Crystal, Symmetry, Functional, Result
TaRuIrZn, F-43m, r²SCAN, spectral position of the reflectivity minimum 480 nm; dip reflectance 45 %
Cs6ICl5, C2/m, r2SCAN+rVV10, electron DOS effective mass 0.41 m0; Nc at room temperature 6.5e+18 per cm³; E_CB2 − E_CB1 1.03 eV; mh 7.3 m0; mh* (DOS) 15 m0; 300 K effective density of valence-band states NV 1.5e+21 per cm³
YNiGa3Al, Cmcm, r²SCAN, per-atom electron population of the occupied Ga(4p) states 2.2; DOS-weighted average of E − EF over occupied Ga 4p states -3.73 eV; per-atom electron population of the occupied Al(3p) states 2.0; DOS-weighted average of E − EF over occupied Al 3p states -4.09 eV
ScSbO4, Cmmm, r2SCAN+SOC, VB spin splitting 0.00 meV; spin-splitting parameter α of the valence band 0.00 eV Å; conduction band spin-splitting energy 0.00 meV; conduction-band spin-splitting coefficient α 0.00 eV Å
Rb2Pb2Se2S, C2/m, r2SCAN+SOC, VB spin splitting 0.00 meV; spin-splitting parameter α of the valence band 0.00 eV Å; conduction band spin-splitting energy 0.00 meV; conduction-band spin-splitting coefficient α 0.00 eV Å
V6FeCo, Pm-3, r²SCAN, average local spin moment of iron inside atom-centered spheres 1.55 Bohr magnetons
InTaOBr2Cl2, C2, r2SCAN+rVV10, Bader volume averaged over In sites 27.2 Å3; Bader volume averaged over Ta sites 10.7 Å3; Bader volume averaged over O sites 14.4 Å3; Bader volume averaged over Br sites 33.1 Å3; Bader volume averaged over Cl sites 28.6 Å3
CaMg5Se6, C2/m, r²SCAN, V/N 21.4 Å³ per atom
Sc2Cr2C3, C2/m, r²SCAN, "plasma frequency ωp 2.03 eV; vF,rms 2.17 ×10⁵ m/s; resistivity–mean free path product (ρλ) 30.1 ×10⁻¹⁶ Ω m²; ħω_p,min 1.45 eV; ωp,max 2.55 eV; ρλ product along the best axis 19.2 ×10⁻¹⁶ Ω m²"
Nb6VSn, Cmmm, r²SCAN, nearest-neighbour bond length d(Nb–V) 2.71 Å; nearest-neighbour Nb–Nb distance 2.82 Å; nearest-neighbour bond length d(Nb–Sn) 2.87 Å
Ba3Sr4Au2, C2/m, r²SCAN, Ba 5d partial density of states at the Fermi level per eV per Ba atom 0.89; Sr 4d partial density of states at the Fermi level per eV per Sr atom 0.51; Au 5d partial density of states at the Fermi level per eV per Au atom 0.021
ScNiCuAl, F-43m, r²SCAN, intensity reflection coefficient at 450 nm 36 %; intensity reflection coefficient at 550 nm 49 %; intensity reflection coefficient at 633 nm 52 %; intensity reflection coefficient at 650 nm 54 %